Calculations on CF2 adsorbed on TiN(111), with a full layer of NH in the places of the next N (coverage 1.08 per nm², intact) with r2SCAN+rVV10 (remark: an idealized termination; at best metastable, as a reacted form is lower in r2SCAN+rVV10) yield a Q_Bader(adsorbate), net of -0.10 e and a ΔΦ_ads of 0.84 eV.
With rev-vdW-DF2, we obtain for Ni(CH2CHCH)Cp adsorbed on Al/Ni-terminated NiAl(110) an adsorbate net charge from Bader charge analysis of -1.11 e, a ΔΦ_ads at an area of 0.94 nm² per adsorbate of -1.00 eV and a highest harmonic vibrational frequency of the adsorbate of 3147 cm-1.